DFT results

| compound | system | method | remark | result |
|---|---|---|---|---|
| bare Pt(111) | one impact of a neutral 6.8 eV Xe atom, incident at 30° from the normal, on a line that passes 0.61 Å from Pt at the top and 0.42 Å from Pt 2.3 Å below the top, slab at 0 K, depths below the host's highest atom, negative above it | r2SCAN molecular dynamics | one trajectory, not a mean | depth of the impinging particle after 118.7 fs of simulation time -1.60 Å; depth of the impinging particle after 160.2 fs of simulation time -1.98 Å; depth of the impinging particle after 196.2 fs of simulation time -2.53 Å; depth of the impinging particle after 232.2 fs of simulation time -3.11 Å; depth of the impinging particle after 268.2 fs of simulation time -3.69 Å; depth of the impinging particle after 304.2 fs of simulation time -4.25 Å |
| adsorbate-free W(100) | one impact of a neutral 25 eV He atom, perpendicular impact on a slab at 0 K, lateral offsets of 0.70 Å from an uppermost W and 1.64 Å from W lying 1.5 Å below the top, depth positive below the highest host atom | r2SCAN molecular dynamics | one trajectory, not a mean | depth of the impinging particle after 10.8 fs of simulation time -0.55 Å; depth of the impinging particle after 12.8 fs of simulation time -0.49 Å; depth of the impinging particle after 19 fs of simulation time -0.53 Å; depth of the impinging particle after 25 fs of simulation time -0.88 Å; depth of the impinging particle after 31.1 fs of simulation time -1.82 Å; depth of the impinging particle after 36.9 fs of simulation time -3.15 Å |
| bare Si(100) p(2x2) slab with tilted dimers | one impact of a neutral 35 eV Ar atom, perpendicular impact on a slab at 0 K, lateral offsets of 1.79 Å from an uppermost Si and 0.84 Å from Si lying 1.4 Å below the top, depth positive below the highest host atom | r2SCAN molecular dynamics | one trajectory, not a mean | depth of the impinging particle after 1 fs of simulation time -3.32 Å; depth of the impinging particle after 6 fs of simulation time -2.67 Å; depth of the impinging particle after 11 fs of simulation time -2.02 Å; depth of the impinging particle after 16.1 fs of simulation time -1.37 Å; depth of the impinging particle after 21.3 fs of simulation time -0.73 Å; depth of the impinging particle after 26.9 fs of simulation time -0.09 Å |
| clean monoclinic HfO2(-111) surface | one impact of a neutral 25 eV Ar atom, incident along the normal, aimed at a point 0.1 Å from the middle of the widest gap between the top atoms, on a line that passes 0.30 Å from O 2.0 Å below the top and 1.78 Å from Hf 1.5 Å below the top, slab at 0 K, depths below the host's highest atom, negative above it | r2SCAN molecular dynamics | one trajectory, not a mean | depth of the impinging particle after 35.3 fs of simulation time 0.75 Å; depth of the impinging particle after 55.5 fs of simulation time 0.78 Å; depth of the impinging particle after 68 fs of simulation time 0.21 Å; depth of the impinging particle after 80.2 fs of simulation time -0.42 Å; depth of the impinging particle after 102.2 fs of simulation time -1.68 Å; depth of the impinging particle after 113 fs of simulation time -2.31 Å |